DFT results

Within MACE-MPA-0 (machine-learned potential), the (001) surface of VOF (space group P41212) (9.1 Å film) is found to have an E_surf of 1.44 J m-2.
The (110) surface of Fe3Pt2Ni (space group P4/mmm) (7.5 Å film) was studied in DFT-LDA (remark: doubtful: it includes the strain energy of another functional's geometry), where its E_surf equals 2.98 J m-2.
Substitutional Cd on the Ir site in L10 VIr (1 in 16) was studied in r2SCAN meta-GGA, where its lattice parameter a equals 2.744 Å, its c equals 3.663 Å, its average distance from the impurity site to the 12 nearest atoms equals 2.775 Å and its ΔV/V (per-atom volumes) equals 1.095 %.
Within r2SCAN meta-GGA, YCu₂Ga₂ (space group I4/mmm) is found to have a lattice parameter a of 4.134 Å and a c of 9.882 Å.